Simulation summary

With DFT (PBE), we obtain for K2AgCoF6 (Fm-3m) (+1% biaxial strain in the (001) plane, other dimensions held) (remark: doubtful: the cells may differ in a second way, such as a distortion that only some of them made, so their differences needn't come from the stated change) an average DOS within approximately ±0.2 eV of the Fermi level of 0.727 states/eV per atom, an electron spin polarization in an energy window around E_F of -58.35 %, a largest local spin magnetic moment μ_spin of 2.797 μ_B, a total energy per atom referenced to zero strain of -4.516 meV atom⁻¹ and an average in-plane stress (tensile positive) of 0.809 GPa.